When LiICl2 (space group P63/mmc) (at 2 GPa) is calculated with vdW-DF-cx, the hole mass (harmonic mean over directions) is 0.733 m_e.

We ran PBEsol on CuFe2Se4 (space group C2/m) and found that its mean distance from the Cu site to its 6 nearest neighbours is 2.523 Å.

We ran PBEsol on Tl2BaPb2Te4 (space group C2/m) and found that its formation energy is -0.54 eV per atom.

We ran OFR2 on InSbSTe2 (space group Imm2) (constrained to the BiSbSTe2 lattice) and found that its density of states within about 0.2 eV of the Fermi level is 0.502 states/eV per atom.

We ran r2SCAN on Sc5GeSeS4 (space group C2/m) (+3.6% biaxial strain in the (010) plane) and found that its volume is 21.5 Å³ per atom.

When MgCd4S3Se2 (space group R3m) is calculated with HSE06, the calculated smallest direct gap is 1.941 eV.

We ran SevenNet-l3i5 (machine-learned potential) on K2NbVS4 (space group P-6m2) and found that its formation energy is -1.06 eV per atom.

We ran r2SCAN on MnSi (space group P2_13) (constrained to the WSi lattice) and found that its net magnetic moment is 1.27 μB per atom. Experimentally, unstrained MnSi (phase not stated) has a saturation moment per atom of 0.2 μB (spontaneous moment from magnetization).

We ran PBEsol on CsRbReO4 (space group I-4) and found that its formation energy is -1.70 eV per atom.

When Rb2SnCl4I2 (space group I4/mmm) is calculated with WC (remark: doubtful: it includes the strain energy of another functional's geometry), the formation energy is -1.46 eV per atom.

When Cd2HgSe3 (space group Imm2) is calculated with r2SCAN, the volume is 29.2 Å³ per atom.

We ran PBEsol on LaTiAl2O6 (space group P-3m1) and found that its formation energy is -2.96 eV per atom.

When NbReS4 (space group R3m) is calculated with optB88-vdW (remark: doubtful: it includes the strain energy of another functional's geometry), the formation energy is -0.94 eV per atom.

When Cr3Ge (space group Fm-3m) ((111) biaxial strain, ε = +0.5%) is calculated with HSE06, the density of states within about 0.2 eV of the Fermi level is 0.422 states/eV per atom, the spin polarisation near the Fermi level is -96.68 % and the largest spin moment on one atom is 3.198 μB.

We ran TM on Rh2GeAs (space group Pmc2_1) and found that its density of states within about 0.2 eV of the Fermi level is 0.185 states/eV per atom.

When TaVAu4Ni2 (space group C222) is calculated with PET-OMat-S (machine-learned potential), the lowest optical phonon at the zone centre (negative if imaginary) is 46.38 cm⁻¹.

We ran PET-OMat-S (machine-learned potential) on In2BiSe (space group P4/mmm) (remark: without LO-TO splitting) and found that its highest zone-center phonon frequency is 129 cm⁻¹.

When NbWSe2Te2 (space group P3m1) ((0001) biaxial strain, ε = +1%) is calculated with r2SCAN (remark: doubtful: the average over energy may be far from the value at the Fermi level itself, and can even change the other way), the density of states within about 0.4 eV of the Fermi level is 0.436 states/eV per atom.

We ran r2SCAN on Ca3MgZn2N2P2 (space group Pm) and found that its volume is 17.7 Å³ per atom.

When Pd3TeSe5 (space group R3) is calculated with r2SCAN, the lattice constant a is 6.601 Å, the lattice constant c is 15.17 Å, the density is 7.322 g/cm³ and the mean distance to the nearest neighbour is 2.551 Å.

When Al5GaPN2Sb3 (space group Cm) is calculated with SG4, the volume is 19.7 Å³ per atom.

When BaNbSbO6 (space group P312) is calculated with MS2, the mean electron effective mass is 0.69 electron masses.

When MoTlBr6 (space group Fm-3m) is calculated with LDA, the calculated band gap is 0.00 eV.

When SnReSSe3 (space group Pm) is calculated with r2SCAN+rVV10, the net magnetic moment is 0.27 μB per atom.